Calculated properties

tetragonal ytterbium nickel nitride (YbNiN) (P42/mmc) by r2SCAN meta-GGA => mean atomic volume 13.9 Å³/atom
monoclinic caesium metaphosphate (P21/c) by r2SCAN+rVV10 => mean atomic volume 18.1 Å³/atom
monoclinic BeICl (C2/m) by r2SCAN+rVV10 => calculated density 3.13 g/cc, cohesion energy 3.36 eV/atom
SnGeTe2 (Cm) by r2SCAN meta-GGA => ε∞ (r2SCAN) 39.39
K2PdBr6 (Fm-3m) by r2SCAN meta-GGA => total magnetic moment per atom 0.00 Bohr magnetons per atom
orthorhombic WPO4N (Cmc21) by r2SCAN meta-GGA => calculated density 4.84 g/cc, cohesion energy 5.87 eV/atom
cubic IrSbTe (P213) by r2SCAN, of the electrons alone => index of refraction 4.230, birefringence Δn 0.000
LaAu4 (I4/mmm) by r2SCAN meta-GGA => highest zone-centre vibrational wavenumber excluding the longitudinal-optical (LO) shift 166 cm⁻¹, wavenumber of the softest optical phonon 23 cm⁻¹, frequency of La vibrating in phase with its periodic images 96 cm⁻¹
monoclinic Rb2GeOS2 (C2/m) by r2SCAN+rVV10 => calculated density 3.29 g/cc, E_hull (compound itself excluded from the hull) 11 meV per atom, cohesion energy 3.87 eV/atom
KNbSiO5 (Imm2) by r2SCAN meta-GGA => calculated density 3.51 g/cc, E_hull (compound itself excluded from the hull) 45 meV per atom, cohesion energy 6.12 eV/atom
orthorhombic PdTl2Br2Cl2 (Cmmm) by scattering in proportion to the density of states in r2SCAN with spin-orbit coupling => thermopower at 600 K for electron doping of 10²¹ cm⁻³ in the DOS scattering model -31 uV/K, Seebeck coefficient α with DOS-proportional scattering at a p-type doping level of 10²¹ cm⁻³ and 600 K -36 uV/K
trigonal Mg-Pb-Bi compound Mg2PbBi2 (P-3m1) by r2SCAN+rVV10 => electron effective mass for density of states calculations 0.15 m_0, lightest principal electron mass 0.07 m_0, m*e along the heaviest axis 1.03 m_0, CB to CB+1 separation ΔE at the CBM k-point 0.90 eV, valence-band DOS effective mass 0.96 m_0, lowest hole effective mass in any crystal direction 0.26 m_0
monoclinic lithium magnesium zinc phosphide (LiMgZn3P3) (Cm) by DD-r2SCANH with spin-orbit coupling => computed Eg 2.04 eV
tetragonal Li-Ti-W-In compound LiTi2WIn2 (P4/mmm) by r2SCAN meta-GGA => formation energy from the elements -0.23 eV/atom
Li10B8C (P-6m2) by r2SCAN meta-GGA => mean atomic volume 10.0 Å³/atom
rhombohedral copper niobium oxide (CuNbO3) (R3c) by r2SCAN meta-GGA => total magnetic moment per atom 0.00 Bohr magnetons per atom
1T-NiLi2O2 by r2SCAN meta-GGA => total magnetic moment per atom 0.00 Bohr magnetons per atom
tetragonal Ni-Zn compound Ni3Zn5 (P4/mmm) by r2SCAN meta-GGA => mean atomic volume 12.1 Å³/atom
monoclinic aluminum orthophosphate (Cc) by r2SCAN+rVV10 => total magnetic moment per atom 0.00 Bohr magnetons per atom
orthorhombic rubidium sodium gallium antimonide (Rb2NaGaSb2) (Ibam) by r2SCAN+rVV10 => mean atomic volume 34.1 Å³/atom
trigonal lithium aluminum ditelluride (P3m1) by r2SCAN+D4 => mean atomic volume 29.6 Å³/atom
cubic lithium ruthenium arsenide (LiRu2As) (Fm-3m) by r2SCAN meta-GGA => mean imaginary relative permittivity ε″ due to interband transitions in the 800–2500 nm range 8.3, spectrally averaged (700–1350 nm) volume-normalised absorption of a small nanosphere in water 7.8 μm² per μm³, spectrally averaged (400–700 nm) volume-normalised absorption of a small nanosphere in water 16.1 μm² per μm³
cubic caesium perchlorate by HSE06 hybrid DFT => computed Eg 7.39 eV
tetragonal ReMoO4F2 (P4/mmm) by r2SCAN+rVV10 => minimum ħω_p over polarizations 1.22 eV, α_sol (flat surface) 36 %, −ε1/ε2 at 633 nm 8.53, reflectance R at λ = 633 nm 63 %, visible light transmittance of a film 10 nm thick 92 %, absolute reflectance anisotropy between polarizations at 633 nm 94 points
rhombohedral Zr2PTe2 (R-3m) by r2SCAN meta-GGA => α_sol (flat surface) 58 %, −ε1/ε2 at 633 nm 0.00, reflectance R at λ = 633 nm 37 %, visible light transmittance of a film 10 nm thick 31 %, absolute reflectance anisotropy between polarizations at 633 nm 15 points, intermediate principal plasma energy normalized to the largest 1
CsBiBr4 (P4/nbm) by r2SCAN+rVV10 => calculated density 5.33 g/cc, E_hull (compound itself excluded from the hull) 151 meV per atom, cohesion energy 2.68 eV/atom
Sr2GaSn (Amm2) by r2SCAN+rVV10 => calculated density 4.64 g/cc, E_hull (compound itself excluded from the hull) 33 meV per atom, cohesion energy 3.29 eV/atom, D(EF) 0.33 per eV per atom
orthorhombic sodium zinc sulfide (Na2ZnS2) (Ibam), temperature: 300, bands: hse06, carriers: holes, doping: 19 by strained cells' stresses (r2SCAN) => longitudinal modulus M passed to AMSET 57 GPa
tetragonal rubidium scandium fluoride (RbScF4) (P4/mmm) by r2SCAN meta-GGA => mean atomic volume 18.0 Å³/atom
monoclinic gold(III) oxide chloride (P21/c) by r2SCAN+D4 (remark: without LO-TO splitting) => ω_max(Γ) 660 cm⁻¹
Si10O19 (P1) by r2SCAN meta-GGA => mean atomic volume 14.6 Å³/atom
hexagonal barium silicide (P6/mmm) by r2SCAN meta-GGA => photon-energy span of the optically clear window above the lowest-lying plasmon mode 0.00 eV, spectral bandwidth of optical hyperbolicity 0.09 eV, CIELAB chroma C*ab 23, L* value 67, colour coordinate a* 21, CIELAB b* 8